DFT results

Crystal, Symmetry, Case, Theory, Remark, Electron affinity [eV]
cubic plumbous fluoride(111) surface, -, slab thickness = 3.5 Å, HSE06@PBE, -, 3.06
elemental silicon(111) surface, -, H-terminated 18.8 Å slab, PBEsol, -, 3.96
Mg2AsI(11-20) surface, P3m1, slab thickness = 4.1 Å, SCAN, -, 3.47
ZnH2O2, -, "neutral O vacancy in a sheet, 35-atom cell", r2SCAN, doubtful, 0.90